GaCu$_2$BSe$_4$ (No. 82) / DFT (PBEsol) (remark: doubtful) / static dielectric constant: 12.5